When (111) cleavage with As replacing Ir atoms at the fracture plane in cubic Ir [Fm-3m, #225] (As coverage 3.91 atoms nm⁻² or 1 per 4 primitive 1×1 cells, no net cell charge, cleavage through a 2.22 Å interlayer gap) is calculated with RPBE on rescaled r²SCAN geometries (remark: the same calculation in r2SCAN missed its lab check), the change in relaxed cleavage energy per arsenic atom (energy of segregation from the crystal to the cleaved surface, negative means embrittlement) is -1.63 eV and the relative change in relaxed work of separation with respect to the pure crystal is -24.0 %.